compound; symmetry; theory; result
NbPd2Au2; C2/m; r2SCAN meta-GGA; "elastic constant (C11) 296 GPa; elastic constant (C12) 174 GPa; elastic constant (C13) 130 GPa; elastic constant (C22) 265 GPa; elastic constant (C23) 165 GPa; elastic constant (C33) 270 GPa"
VSnSb; Fddd; r2SCAN meta-GGA; "elastic constant (C11) 179 GPa; elastic constant (C12) 30.2 GPa; elastic constant (C13) 20.4 GPa; elastic constant (C22) 164 GPa; elastic constant (C23) 24.8 GPa; elastic constant (C33) 161 GPa"
Ag2Zn(SCN)4; C2/c; r2SCAN meta-GGA; "elastic constant (C11) 43.1 GPa; elastic constant (C12) 17.1 GPa; elastic constant (C13) 7.8 GPa; elastic constant (C22) 21.3 GPa; elastic constant (C23) 5.6 GPa; elastic constant (C33) 11.9 GPa"
Co2Mn3Ti(PO4)6; P1; r2SCAN+U; "elastic constant (C45) -0.2 GPa; elastic constant (C46) 17.4 GPa; elastic constant (C56) 0.5 GPa"